With r2SCAN molecular dynamics, we obtain for the recoil ejection of Ga from the surface of bare In0.5Ga0.5As(110) slab (cell 1.46 nm², 0 K, Ga lying 0.84 Å below the highest atom (3 Ga-As bonds to the surface) recoiling with 7.027 eV at 25° from the outward normal, azimuth random and open, single trajectory) a rise of the Ga (at 119.77 fs) of 3.53 Å, a rise of the Ga (at 145.83 fs) of 4.05 Å, a rise of the Ga (at 173.98 fs) of 4.53 Å and a rise of the Ga (at 207.86 fs) of 5.06 Å.